Calculated properties

amorphous mixed oxide of indium, gallium and zinc in the atomic proportions 2:3:1, H atom (neighbours In at 1.75 Å (which has 4 O), Ga at 1.86 Å (3 O); nearest O at 2.34 and 2.36 Å) at an O vacancy with one H 2.9 Å away (charge -1; as H on metal; the missing O was bonded to 1 In and 2 Ga; the metals nearest to the vacant site are Ga at 1.4 Å, Ga at 1.6 Å, In at 2.2 Å, Ga at 2.8 Å and Ga at 3.5 Å) by HSE06 on r²SCAN geometries (remark: such values missed their lab check, which had only other elements; a learned potential made the glass; metals trap two of the electrons, and in HSE06 such forms are almost never as stable as charge +1) -> quadrupole coupling C_Q of ²H 0.080 MHz, field-gradient asymmetry η 0.16
amorphous In-Ga oxide (In:Ga = 2:1), H atom (neighbours Ga at 1.90 Å (which has 4 O), In at 1.95 Å (4 O), In at 2.43 Å (5 O); nearest O at 2.47 and 2.51 Å) at an O vacancy holding one H (charge +1; as H on metal; the missing O was bonded to 2 In and 1 Ga; nearest metals Ga at 2.0 Å, In at 2.1 Å, In at 2.2 Å, In at 3.4 Å and In at 3.6 Å) by DFT-r2SCAN (remark: such values missed their lab check, which had only other elements; a learned potential made the glass; includes a lasting rearrangement of the glass) -> quadrupole coupling C_Q of ²H 0.028 MHz, field-gradient asymmetry η 0.86
amorphous Ga₂O₃ (a-Ga₂O₃), H atom (neighbours Ga at 1.52 Å (which has 3 O); nearest O at 2.53 and 2.55 Å) at an O vacancy holding one H (charge -1; as H on metal; the missing O was bonded to 3 Ga; nearest metals Ga at 1.6 Å, Ga at 1.9 Å, Ga at 2.1 Å, Ga at 3.2 Å and Ga at 3.4 Å) by HSE06 on r²SCAN geometries (remark: such values missed their lab check, which had only other elements; a learned potential made the glass; metals trap two of the electrons) -> quadrupole coupling C_Q of ²H 0.083 MHz, field-gradient asymmetry η 0.03
amorphous Ga-Zn-O with Ga:Zn = 1:1, H atom (of a hydroxyl; nearest O at 0.992 and 1.64 Å; its O has Zn at 1.99 Å (which has 4 O), Zn at 2.01 Å (4 O), Zn at 2.18 Å (3 O)) at interstitial H (charge -1; as a hydroxyl; nearest metals Zn at 2.3 Å, Zn at 2.5 Å, Zn at 2.6 Å, Zn at 2.6 Å and Ga at 2.8 Å) by HSE06 on r²SCAN geometries (remark: such values missed their lab check, which had only other elements; a learned potential made the glass; metals trap two of the electrons) -> quadrupole coupling C_Q of ²H 0.210 MHz, field-gradient asymmetry η 0.07
amorphous In-Ga-Zn oxide (In:Ga:Zn = 2:1:3), H atom (of a hydroxyl; nearest O at 0.995 and 1.77 Å; its O has Zn at 2.00 Å (which has 4 O), Zn at 2.04 Å (4 O), In at 2.46 Å (6 O)) at interstitial H (charge +1; as a hydroxyl; nearest metals Zn at 2.5 Å, Zn at 2.5 Å, Zn at 2.6 Å, In at 2.7 Å and In at 3.2 Å) by HSE06 on r²SCAN geometries (remark: such values missed their lab check, which had only other elements; a learned potential made the glass; includes a lasting rearrangement of the glass) -> quadrupole coupling C_Q of ²H 0.208 MHz, field-gradient asymmetry η 0.01
amorphous mixed oxide of indium, gallium and zinc in the atomic proportions 3:1:2, H atom (neighbours Zn at 1.74 Å (which has 4 O), In at 1.75 Å (4 O); nearest O at 2.24 and 2.38 Å) at interstitial H (charge -1; as H on metal; nearest metals Zn at 1.7 Å, In at 1.8 Å, In at 2.8 Å, In at 2.8 Å and Ga at 3.4 Å) by LAK on r²SCAN geometries (remark: such values missed their lab check, which had only other elements; a learned potential made the glass; usually not the lowest form at this charge) -> quadrupole coupling C_Q of ²H 0.072 MHz, field-gradient asymmetry η 0.30
amorphous mixed oxide of indium, gallium and zinc in the atomic proportions 3:2:1, H atom (neighbours In at 1.77 Å (which has 5 O), Ga at 1.87 Å (4 O); nearest O at 2.42 and 2.43 Å; H at 2.13 Å) at an O vacancy holding two H (charge 0; as two H on metals; the missing O was bonded to 3 In and 1 Ga; nearest metals In at 2.1 Å, Ga at 2.2 Å, In at 2.4 Å, In at 2.4 Å and Ga at 3.7 Å) by DFT-r2SCAN (remark: such values missed their lab check, which had only other elements; a learned potential made the glass) -> quadrupole coupling C_Q of ²H 0.073 MHz, field-gradient asymmetry η 0.10
amorphous In-Zn oxide (In:Zn = 1:2), H atom (neighbours Zn at 1.68 Å (which has 3 O), In at 1.86 Å (4 O), Zn at 1.99 Å (4 O); nearest O at 2.46 and 2.50 Å) at an O vacancy holding two H (charge +2; as one H on metal and a hydroxyl; the missing O was bonded to 1 In and 3 Zn; nearest metals Zn at 1.7 Å, In at 1.9 Å, Zn at 2.2 Å, Zn at 2.7 Å and In at 3.3 Å) by HSE06 on r²SCAN geometries (remark: such values missed their lab check, which had only other elements; a learned potential made the glass; the sign means little, as η is near 1) -> quadrupole coupling C_Q of ²H -0.052 MHz, field-gradient asymmetry η 0.94
amorphous In-Ga oxide (In:Ga = 1:5), H atom (of a hydroxyl; nearest O at 0.972 and 2.16 Å; its O has Ga at 1.90 Å (which has 4 O), In at 2.27 Å (6 O), In at 2.35 Å (6 O)) at interstitial H (charge +1; as a hydroxyl; nearest metals Ga at 2.3 Å, In at 2.6 Å, Ga at 2.7 Å, In at 2.9 Å and In at 2.9 Å) by HSE06 on r²SCAN geometries (remark: such values missed their lab check, which had only other elements; a learned potential made the glass) -> quadrupole coupling C_Q of ²H 0.277 MHz, field-gradient asymmetry η 0.08
amorphous mixed oxide of indium, gallium and zinc in the atomic proportions 1:4:1, H atom (of a hydroxyl; nearest O at 0.989 and 1.92 Å; its O has Ga at 2.08 Å (which has 5 O), In at 2.18 Å (5 O), In at 2.38 Å (6 O)) at interstitial H (charge +1; as a hydroxyl; nearest metals Ga at 2.4 Å, Zn at 2.5 Å, In at 2.6 Å, In at 2.8 Å and Zn at 3.4 Å) by LAK on r²SCAN geometries (remark: such values missed their lab check, which had only other elements; a learned potential made the glass) -> quadrupole coupling C_Q of ²H 0.225 MHz, field-gradient asymmetry η 0.04
amorphous In-Ga oxide (In:Ga = 1:1), H atom (neighbours In at 1.80 Å (which has 4 O), In at 2.02 Å (4 O); nearest O at 2.69 and 2.76 Å) at an O vacancy holding two H (charge 0; as two H on metals; the missing O was bonded to 3 In and 1 Ga; nearest metals In at 1.9 Å, In at 2.1 Å, Ga at 2.4 Å, In at 2.5 Å and In at 3.9 Å) by LAK on r²SCAN geometries (remark: such values missed their lab check, which had only other elements; a learned potential made the glass) -> quadrupole coupling C_Q of ²H 0.066 MHz, field-gradient asymmetry η 0.23
amorphous mixed oxide of indium, gallium and zinc in the atomic proportions 1:3:6, H atom (of a hydroxyl; nearest O at 0.973 and 2.10 Å; its O has Zn at 1.97 Å (which has 4 O), Zn at 2.10 Å (3 O), Zn at 2.12 Å (4 O)) at interstitial H (charge -1; as a hydroxyl; nearest metals Zn at 2.6 Å, Zn at 2.7 Å, Zn at 2.9 Å, Ga at 3.0 Å and In at 3.2 Å) by HSE06 on r²SCAN geometries (remark: such values missed their lab check, which had only other elements; a learned potential made the glass; it may ionize in a larger cell; metals trap two of the electrons, and in HSE06 such forms are almost never as stable as charge +1) -> quadrupole coupling C_Q of ²H 0.277 MHz, field-gradient asymmetry η 0.03